When AuSnIrSe3 (Cmcm) is calculated with r2SCAN, the V/N is 23.2 Å³/atom.
We ran r2SCAN on SrCaZn2Si2 (strontium calcium zinc silicide) (P-3m1) and found that its interband part of Im ε(ω) at a photon energy of 3 eV is 8.9 and its interband part of Im ε(ω) at a photon energy of 5 eV is 7.6.
We ran r2SCAN+rVV10 on RuOBr2 (Immm) and found that its mh* (∥ a) is 0.42 m_e, its m*h,b is 2.0 m_e and its effective mass of holes in the c direction is 2.1 m_e.
We ran r2SCAN on CsAlF4·2H2O (C2/c) and found that its band gap pressure coefficient is 126 meV/GPa, its calculated volumetric deformation potential of the energy gap is -3.96 eV, its calculated slope of the minimum direct gap vs. ln(V/V0) is -4.44 eV and its bulk modulus −V(∂P/∂V) is 31.3 GPa.
When Cu4Te2SeS (I-42m) is calculated with r2SCAN, the abs. cross section per particle volume (small sphere in water, 400–700 nm) is 53 μm²/μm³ and the abs. cross section per particle volume (small sphere in water, 700–1350 nm) is 3.9 μm²/μm³.
When Fr3GeS3 (C2/m) is calculated with r2SCAN+rVV10, the V/N is 36.2 Å³/atom.
We ran r2SCAN with spin–orbit coupling on Ca2(O2)Br2 (C2/m) and found that its spin splitting of the valence band is 0.00 meV, its coefficient α of the SOC-induced valence-band spin splitting is 0.00 eV Å, its spin-orbit-induced spin splitting in the conduction band is 0.00 meV and its CB spin-splitting coefficient α is 0.00 eV Å.
We ran r2SCAN+U on Ba2DyWO6 (C2/m) and found that its W–O nearest-neighbor distance is 1.92 Å, its Dy–O nearest-neighbor distance is 2.23 Å and its Ba–O nearest-neighbor distance is 2.84 Å.
We ran r2SCAN on Ta4CrMn3 intermetallic (P4/mmm) and found that its average Bader charge of Ta is 0.63 e, its average Bader charge of Cr is -0.29 e and its average Bader charge of Mn is -0.74 e.
When Cu(NH3)5F2·NH3 (P2_1) is calculated with r2SCAN+rVV10, the spacing between the uppermost valence band and the next one of like spin is 0.21 eV.
When Mg3ZnBr8 (magnesium zinc bromide) (R-3m) is calculated with r2SCAN+rVV10, the electron density-of-states effective mass is 0.42 m_e, the effective density of states for electrons at room temperature is 6.8e+18 cm⁻³, the energy offset of the second conduction band from the first is 1.54 eV, the effective mass of a hole (m*h) is 2.8 m_e, the m*_DOS,h is 9.1 m_e and the valence-band effective DOS at room temperature is 6.9e+20 cm⁻³.
We ran r2SCAN on YPd3Au4 intermetallic (I4/mmm) and found that its reflectance at 450 nm is 52 %, its reflectance at 550 nm is 53 %, its reflectance at 633 nm is 52 % and its reflectance at 650 nm is 52 %.
When C2H12MoN6O4 (P21/m) is calculated with r2SCAN with spin–orbit coupling, the spin splitting of the valence band is 0.00 meV, the coefficient α of the SOC-induced valence-band spin splitting is 0.00 eV Å, the spin-orbit-induced spin splitting in the conduction band is 0.00 meV and the CB spin-splitting coefficient α is 0.00 eV Å.
We ran r2SCAN on Hf2FePdSb2 (hafnium iron palladium antimonide) (I-42d) and found that its compression modulus is 145 GPa.
When Ba3SrTe4 (barium strontium telluride) (Cmmm) is calculated with r2SCAN shifted to the HSE06 gap with spin–orbit coupling, the long-wavelength refractive index is 2.33, the electronic part of the relative permittivity (εel) is 5.45, the index of refraction n for 589 nm light is 2.56, the optical birefringence (λ → ∞) is 0.002, the double refraction for 589 nm light is 0.003 and the photon energy hν at the 1 per micron onset of direct absorption is 2.46 eV.
When La3PtGa3 intermetallic (C2/m) is calculated with r2SCAN, the product of resistivity and electron mean free path along the least favourable axis is 38.2 ×10⁻¹⁶ Ω m².
When recoil-free γ-ray resonance absorption by gadolinium-155 in CeGdPt6 intermetallic (P4/mmm) is calculated with r2SCAN, the Gd Mössbauer isomer shift with respect to a source in SmPd3 is 0.13 mm/s, the quadrupolar coupling constant at the Gd nucleus is 0.17 mm/s, the main component Vzz of the EFG tensor at Gd is 0.39 ×10²¹ V/m² and the Gd quadrupolar asymmetry parameter ηQ is 0.00.
When Tl2HgCl4 (Pbam) is calculated with r2SCAN+rVV10, the electron effective mass along [001] is 0.65 m_e, the electron effective mass along [010] is 0.78 m_e and the me*[100] is 3.5 m_e.
We ran r2SCAN on RhPt3Si4 (rhodium platinum silicide) (Pm) and found that its average interband contribution to Im(ε) in the 800–2500 nm range is 6.6.
We ran r2SCAN on Na2Li2OsO6 (sodium lithium osmium oxide) (P-31m) and found that its energy separation between the two highest valence bands is 0.07 eV.
When V11Al (Immm) is calculated with r2SCAN, the main component Vzz of the EFG tensor at Al is 0.24 ×10²¹ V/m², the Al quadrupolar asymmetry parameter ηQ is 0.12, the magnitude of e²qQ/h at the Al site is 0.842 MHz and the highest NQR transition frequency for Al is 0.252 MHz.
We ran r2SCAN+U+rVV10 on CuMn3O8 (R-3m) and found that its main component Vzz of the EFG tensor at Cu is -1.47 ×10²¹ V/m², its Cu quadrupolar asymmetry parameter ηQ is 0.00, its magnitude of e²qQ/h at the Cu site is 7.85 MHz, its highest NQR transition frequency for Cu is 3.92 MHz, its main component Vzz of the EFG tensor at Mn is 2.08 ×10²¹ V/m² and its Mn quadrupolar asymmetry parameter ηQ is 0.08.
When Ho2Ni3Si5 (holmium nickel silicide) (Ibam) is calculated with r2SCAN, the G-modulus is 84.3 GPa, the E is 212 GPa, the Poisson coefficient is 0.26, the crystallographic density Dx is 7.31 g/cm³, the bulk modulus −V(∂P/∂V) is 147 GPa and the universal anisotropy index A^U is 0.19.
We ran r2SCAN on Ta4Nb3Fe intermetallic (P4/mmm) and found that its Ta–Fe nearest-neighbor distance is 2.73 Å and its Ta–Nb nearest-neighbor distance is 2.82 Å.